First-principles data

According to PBEsol, YAlN2 [P3m1, trigonal] has a low-frequency dielectric constant of 12.4. According to PBEsol, TlYSe2 [I4/mcm] (remark: doubtful) has a low-frequency dielectric constant of 34.3.